Simulation summary

Task: estimate the HSE06 + Boltzmann transport with a constant mean free path result for the magnesium iridium beryllium boride Mg₂Ir₅BeB₂ (P4/mbm, #127) (geometry optimized at the r²SCAN level) (remark: the same calculation in r2SCAN missed its lab check; may not be converged; so anisotropic that a polycrystal's value can lie far from the mean).
Answer: apparent charge-carrier density from the modulus of the mean Hall constant at 295 K 3.85 ×10²² cm⁻³ and μH/λ at 295 K (mean free path λ in nm) 1.27 cm² V⁻¹ s⁻¹

Q: What does LAK + Boltzmann transport with a constant mean free path give for SrPd₂Bi₂ intermetallic (P2₁/m, #11) (r2SCAN-optimized geometry with lattice parameters b < a < c) (remark: the same calculation in r2SCAN missed its lab check; without dispersion, so weakly bound layers or chains may lie too far apart; so anisotropic that a polycrystal's value can lie far from the mean)?
A: The apparent charge-carrier density from the modulus of the mean Hall constant at 295 K is 3.60 ×10²² cm⁻³ and the μH/λ at 295 K (mean free path λ in nm) is 0.885 cm² V⁻¹ s⁻¹.

Q: What does PBEsol + Boltzmann transport with a constant mean free path give for perovskite CaNiH₃ (geometry optimized at the r²SCAN level) (remark: the same calculation in r2SCAN missed its lab check)?
A: The apparent charge-carrier density from the modulus of the mean Hall constant at 295 K is 4.00 ×10²² cm⁻³ and the μH/λ at 295 K (mean free path λ in nm) is 1.18 cm² V⁻¹ s⁻¹.

Q: What does r²SCAN + Boltzmann transport with a constant mean free path give for Li₄Ba₃Bi₄ intermetallic (Immm, #71) (relaxed using the r2SCAN functional, a the shortest axis and c the longest) (remark: this method missed its lab check; without dispersion, so weakly bound layers or chains may lie too far apart; so anisotropic that a polycrystal's value can lie far from the mean)?
A: The apparent charge-carrier density from the modulus of the mean Hall constant at 295 K is 0.0490 ×10²² cm⁻³ and the μH/λ at 295 K (mean free path λ in nm) is 10.1 cm² V⁻¹ s⁻¹.

Q: What does HSE06 + Boltzmann transport with a constant mean free path give for beta1-Cu₃Al (Fm3̄m, #225) (geometry optimized at the r²SCAN level) (remark: the same calculation in r2SCAN missed its lab check; the lattice has imaginary phonons at 295 K in one or more functionals)?
A: The apparent charge-carrier density from the modulus of the mean Hall constant at 295 K is 13.0 ×10²² cm⁻³ and the μH/λ at 295 K (mean free path λ in nm) is 0.677 cm² V⁻¹ s⁻¹.

Task: estimate the r²SCAN+SOC + Boltzmann transport with a constant mean free path result for Ca₅Pt₃ intermetallic (I4/mcm, #140) (geometry optimized at the r²SCAN level) (remark: the same calculation in r2SCAN missed its lab check).
Answer: apparent charge-carrier density from the modulus of the mean Hall constant at 295 K 2.58 ×10²² cm⁻³ and μH/λ at 295 K (mean free path λ in nm) 0.652 cm² V⁻¹ s⁻¹

Task: estimate the PBEsol + Boltzmann transport with a constant mean free path result for titanium tin carbide MAX phase (geometry optimized at the r²SCAN level) (remark: the same calculation in r2SCAN missed its lab check; so anisotropic that a polycrystal's value can lie far from the mean).
Answer: apparent charge-carrier density from the modulus of the mean Hall constant at 295 K 3.75 ×10²² cm⁻³ and μH/λ at 295 K (mean free path λ in nm) 1.25 cm² V⁻¹ s⁻¹

Q: What does LAK + Boltzmann transport with a constant mean free path give for B32 LiGa (geometry optimized at the r²SCAN level) (remark: the same calculation in r2SCAN missed its lab check; may not be converged)?
A: The apparent charge-carrier density from the modulus of the mean Hall constant at 295 K is 0.781 ×10²² cm⁻³ and the μH/λ at 295 K (mean free path λ in nm) is 1.24 cm² V⁻¹ s⁻¹.